Calculated properties

Calculations on HfO6PbSnTi (F-43m, no. 216) (P = 9 GPa) with PBEsol yield an average volume per atom of 12 Å3/atom.

Calculations on ErNi4Ti3 (P4/mmm, no. 123) with PBE yield an average volume per atom of 15 Å3/atom.